Simulation summary

[PBEsol on rescaled r²SCAN geometries] NiSi [Pnma, no. 62], free-standing (010) nanofilm (thickness 3 nm), 18 atomic layers, with 3.5 N atoms/nm² adsorbed in an ordered layer on the top face, 300 K, current along [001] (remark: not checked against measurements): Sharvin conductance per unit width = 14.1 G₀/nm, Sharvin conductance per unit cross section G_Sh/A = 0.365 ×10¹⁵ S/m², ballistic conductance per area normalized to the bulk value = 0.713, CRTA conductivity divided by the bulk value at identical τ = 0.477, ballistic conductance relative to the clean film along the same crystal direction = 0.859
[RPBE on rescaled r²SCAN geometries] HfN [Fm-3m, no. 225], free-standing (110) nanofilm (thickness 0.48 nm), 3 atomic layers, 300 K, current along [1-10] (remark: not checked against measurements): Sharvin conductance per unit width = 6.70 G₀/nm, Sharvin conductance per unit cross section G_Sh/A = 1.08 ×10¹⁵ S/m², ballistic conductance per area normalized to the bulk value = 0.951, CRTA conductivity divided by the bulk value at identical τ = 0.526, majority-spin ballistic conductance fraction G_maj/(G_maj + G_min) = 65 %